Simulation summary

When Pt at the coincidence interface of Cu(111) with two sheets of graphene (one solute atom per 0.66 nm², matched at 12:13 surface cells, rotated by 16.1°, graphene strained by -1.5% and -1.5%) is calculated with rev-vdW-DF2 (remark: the same calculation in r2SCAN missed its lab check; an idealized interface, with no sites tried inside the graphene), the segregation-induced change in the ideal work of separation per solute atom left on the graphene side (Rice-Wang, negative = embrittling) is 4.67 eV.